First-principles data

formula	symmetry	case	method	remark	average outward breathing displacement of the defect's nearest neighbours [Å]	largest displacement of a host atom [Å]
Ga2CoIr2FeHf2	No. 115	neutral cobalt vacancy (V_Co), calculated in a cell of 32 atoms	r2SCAN	doubtful: the run may have ended in a false, metastable or unconverged electronic or spin state	-0.066	0.126
GaNi2GeO6	No. 146	neutral gallium vacancy (V_Ga), calculated in a cell of 40 atoms	r2SCAN	-	0.118	0.158
Al3In5As4Sb4	No. 160	neutral aluminum on the indium site (Al_In) (site 3 of 5), calculated in a cell of 64 atoms	r2SCAN	-	-0.132	0.164
AgAu9Mn2	No. 123	neutral manganese on the gold site (Mn_Au) (site 1 of 4), calculated in a cell of 24 atoms	r2SCAN	not the ground state	-0.021	0.036
AuCo2Sc5	No. 69	neutral cobalt on the gold site (Co_Au), calculated in a cell of 32 atoms	r2SCAN	-	-0.078	0.153
AlPt6Mg5	No. 71	neutral platinum on the magnesium site (Pt_Mg) (site 2 of 3), calculated in a cell of 24 atoms	r2SCAN	-	0.000	0.093
Pd5CrP	No. 123	neutral palladium vacancy (V_Pd) (12-fold site), calculated in a cell of 28 atoms	PBEsol	-	-0.026	0.045
Zn3STe2	No. 186	neutral sulfur vacancy (V_S), calculated in a cell of 36 atoms	HSE06	-	0.103	0.769